Computed values

Task: estimate the HSE06 on r²SCAN geometries result for an O atom (neighbours Ga at 1.89 Å (which has 5 O), Zn at 1.99 Å (4 O), Zn at 2.06 Å (4 O), Ga at 2.10 Å (5 O); 2.58 Å from the defect) at an O vacancy holding two H (charge +1; as two H on metals; the missing O was bonded to 2 In, 1 Ga and 1 Zn; nearest metals Ga at 2.1 Å, In at 2.2 Å, Zn at 2.3 Å, In at 2.5 Å and Zn at 3.2 Å) in amorphous InGaZnO₄ (a-InGaZnO₄) (remark: a learned potential made the glass; the structure isn't a minimum in HSE06; this form is never the stable one in HSE06).
Answer: ¹⁷O isotropic hyperfine coupling constant -24.2 MHz, ¹⁷O HFC tensor principal value of least magnitude -9.7 MHz, principal ¹⁷O HFCC (middle in magnitude) -9.8 MHz and ¹⁷O HFC tensor principal value of greatest magnitude -53.1 MHz